{"formula": "underdense amorphous InGaZnO4 of density 5.24 g/cm³", "case": "In atom (bonded to 5 O; 3.75 Å from the defect) at an O vacancy (charge 0; the missing O was bonded to 2 Ga and 1 Zn; nearest metals Zn at 1.4 Å, Ga at 1.7 Å, Ga at 2.8 Å, Ga at 3.6 Å and In at 3.7 Å)", "xc": "r²SCAN", "remark": "such values missed their lab check, which had only other elements; a learned potential made the glass", "¹¹⁵In NQCC (C_Q) [MHz]": 222, "EFG tensor asymmetry": 0.40}